First-principles data

[hybrid DFT (HSE06)] Pb4MgSe5 [I4/m, No. 87]: calculated minimum direct band gap = 1.43 eV